DFT results

## clinoenstatite (MgSiO3) in P21/c
r2SCAN meta-GGA results
K0: 116 GPa
experiment: bulk modulus 111 GPa (clinoenstatite, 300 K)

## FeBeSi in P4/nmm
r2SCAN meta-GGA results
K0: 137 GPa

## V3Co3GaGe2 in P-62m
r2SCAN meta-GGA results
K0: 167 GPa

## Re2MnB2 in P-3m1
r2SCAN meta-GGA results
K0: 233 GPa